Simulation summary

trigonal Pt3S6SnTl2 [P-3m1, trigonal] by DFT-r2SCAN → electron mass (in the ab plane) 0.35 m_e, electron mass (along c) 0.63 m_e